Simulation summary

| Crystal | Symmetry | Method | Remark | Result |
|---|---|---|---|---|
| RbSm(CO3)2 | C2/c, No. 15 | r2SCAN | 4f levels left out | dE_g/dP 53.0 meV/GPa; theoretical dE_g/d ln V -2.89 eV; theoretical direct-gap volume deformation potential aV -2.89 eV; hydrostatic bulk modulus 54.5 GPa |
| C9H8O | P21/c, No. 14 | r2SCAN+rVV10 | - | dE_g/dP -92.1 meV/GPa; theoretical dE_g/d ln V 1.07 eV; theoretical direct-gap volume deformation potential aV 0.75 eV; hydrostatic bulk modulus 11.6 GPa |
| Pr2CoPtO6 | P21/c | r2SCAN+U | 4f levels left out; 4f moments left out | dE_g/dP 8.2 meV/GPa; theoretical dE_g/d ln V -1.44 eV; theoretical direct-gap volume deformation potential aV -2.94 eV; log-log slope of magnetic moment versus volume 0.09; hydrostatic bulk modulus 176 GPa |
| Be2Te7Cl6 | Pnnm, No. 58 | r2SCAN+rVV10 | - | dE_g/dP -13.1 meV/GPa; theoretical dE_g/d ln V 0.28 eV; theoretical direct-gap volume deformation potential aV -1.19 eV; hydrostatic bulk modulus 21.4 GPa |
| Ce3BeCrS7 | P63 | r2SCAN | - | dE_g/dP -67.4 meV/GPa; theoretical dE_g/d ln V 3.59 eV; theoretical direct-gap volume deformation potential aV 3.46 eV; log-log slope of magnetic moment versus volume 0.31; hydrostatic bulk modulus 53.3 GPa |
| ZnFeSnO4 | P4122 | r2SCAN+U | - | dE_g/dP 20.1 meV/GPa; theoretical dE_g/d ln V -3.25 eV; theoretical direct-gap volume deformation potential aV -3.26 eV; log-log slope of magnetic moment versus volume 0.07; hydrostatic bulk modulus 161 GPa |
| SrCaZnF6 | P-31c, No. 163 | r2SCAN | - | dE_g/dP 27.6 meV/GPa; theoretical dE_g/d ln V -1.72 eV; theoretical direct-gap volume deformation potential aV -1.72 eV; hydrostatic bulk modulus 62.6 GPa |
| xenotime-type scandium arsenate | - | r2SCAN | - | dE_g/dP 34.1 meV/GPa; theoretical dE_g/d ln V -5.38 eV; theoretical direct-gap volume deformation potential aV -5.38 eV; hydrostatic bulk modulus 158 GPa |